Computed values

* Cs3S2Se2Ta (Fmm2, No. 42): DFT-LDA calculated Eg (direct) 2.380 eV
* AgC4InN4 (P-43m, No. 215): HSE06 hybrid DFT calculated band-gap energy 5.74 eV
* ClNaO2 (Cmcm, No. 63): DFT (PBEsol) mean clamped-ion dielectric constant 2.744, mean long-wavelength refractive index 1.656
* ScAuSe2 (R3m): DFT (PBEsol) (remark: without LO-TO splitting) highest phonon wavenumber at q = 0 (without LO–TO splitting) 278 cm-1
* MgO7Zn6 (R3m, No. 160): r2SCAN meta-GGA formation energy per atom -1.80 eV/atom
* Se3TeV2 (P-6m2, No. 187), same cell size and shape as Mo2Se3Te: DFT (PBEsol) mean density of states in a window of roughly ±0.4 eV centred on EF 0.481 states/eV per atom, spin polarization around the Fermi energy -27.56 %, maximum site-projected spin moment 1.265 μB
* AsLi2Ni4P3 (Amm2, No. 38): r2SCAN meta-GGA volume 13.3 A^3/atom
* BrIP2Zn4 (I-4, No. 82): r2SCAN meta-GGA formation energy per atom -0.56 eV/atom
* CdTl2SiSe4 (I-42m): DFT (PBEsol) bulk modulus 31 GPa
* MgSiO3 (P21/m): HSE06+D3 calculated Eg (direct) 6.937 eV [experiment: MgSiO3 (enstatite, Pbca): band gap = 8.8 eV (300 K, normal-incidence specular reflectance)]
* Ga4InP5 (R3m, No. 160): r2SCAN meta-GGA (remark: without LO-TO splitting) highest phonon wavenumber at q = 0 (without LO–TO splitting) 389 cm-1
* InPt3 (P6_3/mmc, No. 194): r2SCAN+rVV10 mean density of states in a window of roughly ±0.2 eV centred on EF 0.795 states/eV per atom
* GaAsSe4 (P-42c): DFT-LDA (remark: doubtful: it relaxed to a cell whose proportions differ from the given one's by over 8%) calculated band-gap energy 0.84 eV
* In3P2As (P63mc): GFN1-xTB (tight binding) lowest zone-centre optic mode frequency (negative when imaginary) 23.26 cm-1
* Al3Nb2Pt (P3m1, No. 156): r2SCAN+SOC volume 16.4 A^3/atom
* NaAgMgSiTe4 (I-4): HISS (remark: doubtful) harmonic average of the effective mass of holes over crystal directions 0.663 mₑ